We ran DFT (LDA) on the Pd4Au5(100) surface (I4/mmm) (slab thickness = 4.3 Å) (remark: doubtful) and found that its electronic density of states near the Fermi level (within about 0.2 eV) is 0.856 states/eV per atom.
When ordered Cs0.5K0.5ZnSb (C2/m) is calculated with DFT-PBEsol, the volume is 33 A^3/atom.
When the (010) surface of Bi3TeSe3 (P21/m) (4.0 Å film) is calculated with HISS, the calculated band gap is 0.0 eV.
When a 2D sheet of ordered In0.75Ga0.25Te0.125Se0.875 (Cm) (thickness of 2 layers) is calculated with HSE06+D3 (remark: doubtful), the E_vac − E_CBM is 4.1 eV.
We ran HISS+SOC on the Sr2La4Sn3O2(101) surface (I4/mmm) (slab thickness = 9.7 Å) and found that its calculated band gap is 0.3 eV.
We ran DFT-HSE06 on a film with its surfaces parallel to the (100) planes of Fe4Ni5 (~11 Å thick ({110} of the parent cubic lattice)) and found that its net magnetization is 1.8 Bohr magnetons per atom.
We ran rev-vdW-DF2 on the Mg6Pd2Zn(11-20) surface (P-3m1) (slab thickness = 9.2 Å) (remark: doubtful: it includes the strain energy of another functional's geometry) and found that its surface energy is 0.9 J/m2.
We ran HISS on the (11-20) surface of Ba4SSe3 (R-3m) (6.9 Å film) and found that its calculated direct band gap is 2.187 eV.
We ran DFT (LDA) on LiSr4Nb3O12 (Im-3m) (remark: doubtful: it includes the strain energy of another functional's geometry) and found that its enthalpy of formation is -3.2 eV/atom.
We ran r2SCAN+SOC on Mg2TaPt3 (P4/mmm) and found that its electronic density of states near the Fermi level (within about 0.2 eV) is 0.406 states/eV per atom.
We ran DFT-r2SCAN on Ga-site Si in θ-CuGa2 (12.5% Si doping) and found that its cell length a is 2.805 Å, its lattice parameter c is 5.747 Å, its mean dopant-site bond length (CN = 9) is 2.633 Å and its change in cell volume per atom is -0.701 %.
When the (11-20) surface of NbTi2C3 (P-3m1) (9.2 Å film) is calculated with MACE-MPA-0 (machine-learned potential), the surface energy is 3.1 J/m2.
When a neutral Rh vacancy (site 3 of 3) in La2Rh4AlGe3 (P-4m2) (supercell of 30 atoms) is calculated with DFT-r2SCAN, the electronic density of states near the Fermi level (within about 0.4 eV) is 0.571 states/eV per atom.
When In2AlAs2Sb (I-4m2) is calculated with r2SCAN+SOC, the direction-averaged hole mass mh (harmonic mean) is 0.068 m0.
We ran r2SCAN+rVV10 on the (110) surface of Ti2RuNiSb2 (I-42d) (6.3 Å film) and found that its VBM depth below vacuum is 4.2 eV.
When the (110) surface of Pb2Sn2S3Se (P4mm) (14.7 Å film) is calculated with DFT-PBEsol, the surface energy is 0.2 J/m2.
We ran revTPSS on the wurtzite AlP(11-20) surface (P6_3mc) (slab thickness = 7.7 Å) and found that its E_vac − E_CBM is 3.9 eV.
When Cd substituting for Ga (site 1 of 5) in ZnIn4Ga5 (P1) (1 in 15) is calculated with HISS, the electronic density of states near the Fermi level (within about 0.4 eV) is 0.333 states/eV per atom.
When the RbMgSb(100) surface (P4/nmm) (slab thickness = 17.0 Å) is calculated with HSEsol+SOC, the calculated band gap is 1.3 eV.
When the InGaS2Se(010) surface (Cm) (slab thickness = 3.8 Å) is calculated with DFT (LDA) (remark: doubtful: it includes the strain energy of another functional's geometry), the surface energy is 0.4 J/m2.
We ran DFT-r2SCAN on ordered Sc0.75Ga0.25N (C2/c) and found that its density is 4.914 g/cm³, its mean nearest-neighbour distance is 2.192 Å, its cell length a is 10.83 Å, its b-axis lattice constant is 6.315 Å, its lattice parameter c is 5.446 Å and its conventional-cell β is 109.0 deg.
We ran DFT-PBEsol on the MgInVCl6(11-20) surface (P312) (slab thickness = 12.6 Å) (remark: doubtful: the result may have an error that comes from the set-up or the analysis) and found that its largest atomic spin magnetic moment is 1.901 Bohr magnetons.
We ran DFT-HSE06 on a neutral Al-on-Ru antisite (next to 6 Al, 2 P and 6 Ru) in Ru6Al5P (Immm) (24-atom cell) and found that its electronic density of states near the Fermi level (within about 0.4 eV) is 0.189 states/eV per atom.
When the GdZnPO(11-20) surface (R-3m) (slab thickness = 5.8 Å) is calculated with DFT-r2SCAN, the largest atomic spin magnetic moment is 6.914 Bohr magnetons.